{"compound": "CaNi3", "space_group": "R-3m", "method": "PBEsol", "lowest optical phonon frequency at Γ (imaginary shown as negative) [cm-1]": 97.99}
{"compound": "TiNbCr4", "space_group": "F-43m", "method": "HSE06", "lowest optical phonon frequency at Γ (imaginary shown as negative) [cm-1]": 218.0}
{"compound": "hexagonal close-packed titanium", "system": "uniaxial strain ε = +0.5% along [11-20]", "method": "GFN1-xTB (tight binding)", "lowest optical phonon frequency at Γ (imaginary shown as negative) [cm-1]": 151.8}
{"compound": "Ba2CaTe3", "space_group": "P-3m1", "method": "PBEsol", "lowest optical phonon frequency at Γ (imaginary shown as negative) [cm-1]": 56.95, "average ε_∞": 6.564, "lattice thermal conductivity (κ_xx + κ_yy + κ_zz)/3 at 300 K [W/m·K]": 3.512, "κ_L (⊥ c, 300 K) [W/m·K]": 3.350, "phonon thermal conductivity along the c-axis at 300 K [W/m·K]": 3.835, "lattice thermal conductivity (κ_xx + κ_yy + κ_zz)/3 at 300 K with one isotope per element [W/m·K]": 3.575}
{"compound": "Pb4CGe3", "space_group": "P-4m2", "system": "-3% (001) biaxial strain", "method": "HSE06", "lowest optical phonon frequency at Γ (imaginary shown as negative) [cm-1]": 26.28}
{"compound": "ZrPt2S2Se4", "space_group": "Cm", "method": "PET-OMAD-S+D3(BJ) (machine-learned potential)", "lowest optical phonon frequency at Γ (imaginary shown as negative) [cm-1]": 43.04}
{"compound": "Nb5Ag", "space_group": "Cmmm", "method": "r2SCAN", "lowest optical phonon frequency at Γ (imaginary shown as negative) [cm-1]": 97.24}
{"compound": "MoPtO4", "space_group": "I4_1md", "system": "using the MnPtO4 cell parameters", "method": "PBEsol", "lowest optical phonon frequency at Γ (imaginary shown as negative) [cm-1]": -132.4}
{"compound": "glaserite-type K3LuV2O8", "method": "PBEsol", "lowest optical phonon frequency at Γ (imaginary shown as negative) [cm-1]": 24.31, "average ε_∞": 3.456, "mean long-wavelength refractive index": 1.859, "Δn (n_e − n_o)": -0.026}
{"compound": "Rb2TaCl6", "space_group": "Fm-3m", "method": "MACE-MPA-0 (machine-learned potential)", "lowest optical phonon frequency at Γ (imaginary shown as negative) [cm-1]": 38.66}
{"compound": "zinc orthotitanate", "space_group": "P-3m1", "method": "MACE-MPA-0 (machine-learned potential)", "lowest optical phonon frequency at Γ (imaginary shown as negative) [cm-1]": -65.48}
{"compound": "CoMoN2", "space_group": "P6_3mc", "method": "r2SCAN", "remark": "doubtful", "lowest optical phonon frequency at Γ (imaginary shown as negative) [cm-1]": 40.46}